First-principles data

Task: estimate the DFT (PBEsol) result for a (100)-oriented surface of F4NbOTl (C2, #5) (film thickness 13.9 Å).
Answer: electron affinity 4.21 eV

Q: What does optPBE-vdW give for a neutral W-on-Ti antisite (site 3 of 4) in Ti4WAl2C3 (R3m) (40-atom cell, from the pure elements) (remark: doubtful: it includes the strain energy of another functional's geometry)?
A: The formation energy is 0.85 eV.